When B on Si's site next to interstitial O in 4H-SiC (P63mc) (4H polytype, charge 0, C1 but nearly Cs symmetry, local vibrational mode: the 3rd highest of 3) is calculated with r2SCAN (remark: may lie within the host's longitudinal optical band), the isotope shift of the harmonic wavenumber (¹⁰B in place of ¹¹B at the defect's B) is 7.4 cm-1, the isotope shift of the harmonic wavenumber (¹⁸O in place of ¹⁶O at the defect's O) is -9.4 cm-1 and the isotope shift of the harmonic wavenumber (¹³C in place of ¹²C at a C 1.45 Å from the defect's O) is -12.4 cm-1. When an ordered monolayer of the carboxylic acid C8H8O2 (R-COOH → RCOO* + ½ H2, R = benzyl) on bare Co(0001) (4.76 molecules per nm², 2 per cell) is calculated with optB88-vdW on rev-vdW-DF2 geometries (remark: this kind of calculation missed its lab check; such changes were mostly too negative; noisy by about 0.05 eV), the change in work function on coating is -1.29 eV. We ran r2SCAN on an O atom (bonded to 4 Zn; 3.17 Å from the defect) at an O vacancy (charge 0; the missing O was bonded to 1 Ga and 3 Zn; nearest metals Zn at 1.4 Å, Zn at 1.8 Å, Zn at 1.9 Å, Ga at 3.0 Å and Zn at 3.4 Å) in amorphous oxide of Ga and Zn in the atomic ratio 1:5 (remark: not checked against measurements; a learned potential made the glass; includes a lasting rearrangement of the glass; with the core hole its sign may differ) and found that its initial-state O 1s binding-energy shift (relative to its element's mean in the defect-free film) is -0.04 eV and its initial-state O 1s binding-energy shift (relative to the same atom without the defect) is -0.07 eV. We ran PBE0-D3(BJ)/SMD//B3LYP-D4 on the NH₃-aided breaking of the Si-H bond of SiH₃-H by H2O under aqueous conditions (1 M etchant, 3 more waters treated explicitly, associative channel) (remark: this method missed its lab check; no saddle was found, so a constrained structure stands in for it) and found that its Gibbs energy of the second transition state relative to the separated reactants (Si-H breaks, 25 °C) is 88.9 kJ/mol. We ran r²SCAN on HSE06 geometries on a scandium atom occupying a hafnium lattice site in Hf1 O2 (Pca2₁, No. 29) (charge 0, spin 1/2, about C1 symmetry, nucleus: Sc with 7 O at 2.11 to 2.31 Å, part of the defect, 2.16 Å from the atom with the most spin) (remark: not checked against measurements; a lower, rearranged state exists; the electron may be partly the host's own) and found that its quadrupole coupling eQVzz/h of ⁴⁵Sc is 8.97 MHz. When polar orthorhombic (Pca21) HfO2 with Sr on 6.25% of the cation sites and Mo on 6.25% of the cation sites (stress-free, one quasi-random Hf28Sr2Mo2O64 cell, single domain, axis 1 the long one and 3 along the polarization as counted from fluorite) is calculated with PBEsol (remark: not checked against measurements), the elastic constant C44 is 80 GPa, the elastic constant C55 is 75 GPa and the elastic constant C66 is 111 GPa. When an O atom (bonded to 1 Ga and 2 Zn; 3.53 Å from the defect) at interstitial H (charge +1; as a hydroxyl; nearest metals Ga at 2.3 Å, Ga at 2.6 Å, In at 2.7 Å, Ga at 2.8 Å and In at 3.0 Å) in a-InGaZnO (In:Ga:Zn = 1:2:1) is calculated with r2SCAN (remark: not checked against measurements; a learned potential made the glass; without the cell's charged background, about 0.2 eV higher per unit of positive charge; with the core hole its sign may differ), the initial-state O 1s binding-energy shift (relative to its element's mean in the defect-free film) is -0.15 eV and the initial-state O 1s binding-energy shift (relative to the same atom without the defect) is 0.09 eV. When the silicon-vacancy pair (Si_B–V_N) in hexagonal BN (at the measured lattice, charge +2, atom: B with 2 N at 1.39 to 1.40 Å, 1.5 Å from the defect) is calculated with r2SCAN (remark: the vacancy's electrons may be shared out unevenly), the Bader charge of B (ground state) is 1.82 e and the change in the Bader charge of B (from the perfect crystal) is -0.40 e. We ran DD-r²SCAN on the phosphorus-fluorine pair (P_N–Fᵢ) in wurtzite GaN (N↑ − N↓ equivalent to 0 μB at q = +3 and 1 μB at q = +2, higher-lying local minimum at q = +2) (remark: it has rearranged away from the named sites; one charge is never the lowest (negative U); such values missed their lab check) and found that its vertical photoionization energy (electron release from charge +2) is 2.31 eV and its vertical emission energy if radiative (hole capture at charge +2) is 1.38 eV. When an O atom (neighbours Ga at 1.91 Å (which has 4 O), Zn at 2.00 Å (4 O), Zn at 2.00 Å (4 O), Zn at 2.04 Å (4 O)) in amorphous Ga-Zn oxide (Ga:Zn = 1:2) (defect-free, quenched sample 5, 1 eV broadening, energy scale calibrated to ZnO's measured peak) is calculated with r²SCAN with half a core hole (remark: such values missed their lab check; a learned potential made the glass), the onset of the O K-edge absorption (where the cross-section reaches 0.25 Mb) is 532.54 eV, the centroid of the O K-edge absorption (over 528 to 548 eV) is 539.09 eV, the peak energy of the O K-edge absorption (1st of 3 peaks) is 534.5 eV, the peak energy of the O K-edge absorption (2nd of 3 peaks) is 536.3 eV and the peak energy of the O K-edge absorption (3rd of 3 peaks) is 539.2 eV. When an In atom (bonded to 5 O; 3.11 Å from the defect) at an O vacancy with one H 2.1 Å away (charge -1; as H on metal; the missing O was bonded to 3 In and 1 Zn; the metals nearest to the vacant site are In at 1.6 Å, In at 1.8 Å, Zn at 2.4 Å, In at 2.8 Å and In at 3.5 Å) in a-InGaZnO (In:Ga:Zn = 10:1:1) is calculated with r2SCAN (remark: not checked against measurements; a learned potential made the glass; it may ionize in a larger cell; metals trap two of the electrons, and in HSE06 such forms are almost never as stable as charge +1; without the cell's charged background, about 0.2 eV higher per unit of positive charge; with the core hole its sign may differ), the initial-state In 1s binding-energy shift (relative to its element's mean in the defect-free film) is 0.24 eV and the initial-state In 1s binding-energy shift (relative to the same atom without the defect) is 0.42 eV. We ran HSE06 on r²SCAN geometries on an O atom (bonded to 3 In; 3.62 Å from the defect) at an O vacancy (charge +2; the missing O was bonded to 2 In and 1 Ga; nearest metals Ga at 2.1 Å, In at 2.3 Å, In at 2.4 Å, In at 3.4 Å and In at 3.6 Å) in amorphous In-Ga oxide (In:Ga = 2:1) (remark: such values missed their lab check; a learned potential made the glass) and found that its quadrupole coupling C_Q of ¹⁷O is 5.92 MHz. When the scandium-yttrium pair (Sc_Al–Y_Al) in wurtzite AlN (P6₃mc, No. 186) (charge -1, spin 1/2, about C1 symmetry, nucleus: Sc with 4 N at 2.04 to 2.11 Å, part of the defect and with the most spin) is calculated with PBEsol on HSE06 geometries (remark: transition-metal guests' couplings missed their lab check; the orbital term is left out, and may be large), the isotropic ⁴⁵Sc hyperfine coupling a is 53.5 MHz and the axial ⁴⁵Sc hyperfine coupling b (A∥ = a + 2b) is 28.6 MHz. We ran r2SCAN on an O atom (bonded to 1 In, 1 Ga and 1 Zn; 3.65 Å from the defect) at an O vacancy (charge +2; the missing O was bonded to 1 In and 1 Ga; nearest metals In at 2.3 Å, Zn at 2.9 Å, Ga at 3.1 Å, In at 3.2 Å and In at 3.3 Å) in amorphous phase of InGaZnO₄ (3 K/ps quench) (remark: not checked against measurements; a learned potential made the glass; includes a lasting rearrangement of the glass; without the cell's charged background, about 0.2 eV higher per unit of positive charge; with the core hole its sign may differ) and found that its initial-state O 1s binding-energy shift (relative to its element's mean in the defect-free film) is 0.38 eV and its initial-state O 1s binding-energy shift (relative to the same atom without the defect) is 0.26 eV. When an ordered monolayer of the phosphonic acid C10H6F17O3P (R-PO(OH)2 → RPO3H* + ½ H2, R = 1H,1H,2H,2H-perfluorodecyl) on Al(111) (clean surface) is calculated with BEEF-vdW on rev-vdW-DF2 geometries (remark: this kind of calculation missed its lab check), the packing density with the lowest energy per molecule (out of 2.42, 2.9 and 3.63) is 2.90 molecules/nm². When the band of the skeletal bend at SiH bonded to two N and O (mixed with the skeletal bend at N bonded to two C, Hf and Si; one mode per cell) at the reacting site after the step Hf-O-H* + SiH(NMe2)3 → Hf-O-SiH(NMe2)2* + HNMe2 (earlier: HfCl4 binds at O-H and loses Cl as HCl, then H2O replaces the grafted group's Cl with OH, releasing HCl (three times)) on SiO₂(101) (α-cristobalite, 4.9 single silanols/nm²) (slab model with a cell area of 1.6 nm²) is calculated with PBEsol (remark: such values missed their lab check in r2SCAN+rVV10; the product may have lower forms), the harmonic wavenumber is 460 cm-1. When a Si dangling bond (backed by two N and one O) with added Br (charge 0; 0.2 Å into the amorphous SiO2 from the interface; nearest its centre are Br at 1.1 Å, Si at 1.1 Å and N at 2.2 Å) in a stack of SiO₂/Si₃N₄ is calculated with PBEsol on HSE06 geometries (remark: atoms' shifts narrowly missed their lab check; one small model of the interface), the initial-state O 1s binding-energy shift caused by the defect (one atom 3.1 Å from the defect's centre) is -0.05 eV, the initial-state Si 2p binding-energy shift caused by the defect (one atom 3.2 Å from the defect's centre) is 0.02 eV, the initial-state O 1s binding-energy shift caused by the defect (one atom 3.4 Å from the defect's centre) is -0.02 eV, the initial-state Si 2p binding-energy shift caused by the defect (one atom 3.6 Å from the defect's centre, the lower in value of 2 sorts there) is -0.07 eV, the initial-state Si 2p binding-energy shift caused by the defect (one atom 3.6 Å from the defect's centre, the higher in value of 2 sorts there) is 0.24 eV and the initial-state O 1s binding-energy shift caused by the defect (one atom 3.6 Å from the defect's centre) is -0.14 eV. We ran r2SCAN on a cobalt atom occupying a silicon lattice site in C1 N4 Si2 (Aea2, No. 41) (remark: this charge state isn't settled) and found that its distance from the Co atom to its nearest neighbour, N (charge +2) is 1.72 Å, its displacement of the Co atom from the lattice site (charge +2) is 0.08 Å, its distance from the Co atom to its nearest neighbour, N (charge +1) is 1.73 Å and its displacement of the Co atom from the lattice site (charge +1) is 0.07 Å. When an O atom (bonded to 2 Ga and 1 Zn; 3.17 Å from the defect) at interstitial H (charge -1; as a hydroxyl; nearest metals Ga at 2.4 Å, Zn at 2.4 Å, Zn at 2.5 Å, Ga at 3.0 Å and Ga at 3.4 Å) in amorphous oxide of Ga and Zn in the atomic ratio 2:1 is calculated with LAK on r²SCAN geometries (remark: such values missed their lab check; a learned potential made the glass; metals trap two of the electrons; includes a lasting rearrangement of the glass), the quadrupole coupling C_Q of ¹⁷O is 4.72 MHz. When the AbC AbC-stacked ZrSSe/SnS₂ heterobilayer with ZrSSe on top, ordered S-Zr-Se from the bottom (stacking listed bottom to top, anions in uppercase, layers strained to a common in-plane lattice constant) is calculated with rev-vdW-DF2 with spin-orbit coupling (remark: not checked against measurements), the valence band maximum relative to the vacuum above (at Γ) is -5.859 eV, the share of the valence band maximum on layer 1 from the bottom is 0.00 %, the share of the valence band maximum on layer 2 from the bottom is 100 %, the conduction band minimum relative to the vacuum above (at M) is -5.542 eV, the share of the conduction band minimum on layer 1 from the bottom is 48 % and the share of the conduction band minimum on layer 2 from the bottom is 52 %. We ran optB88-vdW//rev-vdW-DF2 on the surface dissociation step CH₃CH(CH₂)NCCH₃* + * → CH₃C(CH₂)NCCH₃* + H* on Co/Si-terminated CoSi₂(110) (remark: not checked against measurements; the surface itself rearranges) and found that its reaction energy (each species adsorbed separately) is 0.33 eV. When Ti randomly substituted for Al in Al3 Ti1 (I4/mmm, No. 139) (D022 lattice, 4% of Al sites (3.1 per 100 sites overall), SCF started from a ferromagnetic guess) is calculated with PBEsol (remark: relaxed without spin), the density is 3.49 g/cm³ and the volume change from the perfect crystal with as many sites (uncertain by 0.5 points or more) is 0.5 %. We ran r2SCAN on Al1 Rh1 (Pm-3m, No. 221) (tensile loading in the [111] direction, uniaxial stress state) and found that its strain energy (at 1% tensile strain) is 1.2 meV/atom, its strain energy (at 2.5% tensile strain) is 7.3 meV/atom, its strain energy (at 5% tensile strain) is 26.5 meV/atom, its strain energy (at 7.5% tensile strain) is 54.4 meV/atom, its strain energy (at 10% tensile strain) is 88.5 meV/atom and its strain energy (at 12.5% tensile strain) is 127.0 meV/atom. We ran B3LYP-D4/C-PCM with no outer waters on aqueous [Ce(C5H7O2)(H2O)6]³⁺ (square antiprismatic, singlet, ligand bound by 2 carbonyl O; ligand, in any protonation state: acetylacetonate) and found that its O-H bond length of the most positive H is 0.972 Å, its zero-point energy is 669.7 kJ/mol and its coordination number of Ce is 8.